Crystal  Method  E_f [eV per atom]
pyromorphite (lead chlorophosphate)  B3LYP  -2.0